Simulation summary

Rb₂Ac₂SeS₃ (space group No. 156) was studied in derived from G0W0 with the Bethe-Salpeter equation (from r2SCAN), where its calculated absolute offset of the optical energy gap from 3.9 eV equals 0.13 eV.

MgAl₂ZrN₄ (space group No. 82) was studied in derived from G0W0 with the Bethe-Salpeter equation (from r2SCAN), where its calculated absolute offset of the optical energy gap from 3.9 eV equals 0.48 eV.